Computed values

When the (110) surface of ScNi2Zn (P4/mmm) (11.0 Å film) is calculated with HSE, the calculated band gap is 0.00 eV.

We ran GGA-PBEsol on Al2Nb2Ti3 (No. 166) (remark: without LO-TO splitting) and found that its highest optical phonon frequency at Γ is 331 1/cm.

When the neutral H interstitial in Ga2In4PdLa (No. 123) (32-atom host supercell) is calculated with BEEF-vdW, the average DOS within approximately ±0.4 eV of the Fermi level is 0.338 states/eV per atom.

We ran PET-MAD-S 1.6 (machine-learned potential) on In4GaAsPSb3 (No. 6) and found that its polycrystalline shear modulus in the Voigt-Reuss-Hill approximation is 23.61 GPa, its Young's modulus E in the Hill approximation is 61.11 GPa, its Γ-point frequency of the computational cell's topmost phonon branch is 304.3 1/cm, its mixing enthalpy with respect to R3m GaIn4As2Sb3 and R3m GaIn4P2Sb3 is -0.841 meV/atom, its Voigt-Reuss-Hill Poisson ratio ν_VRH is 0.294 and its empirically estimated Vickers hardness is 3.565 GPa.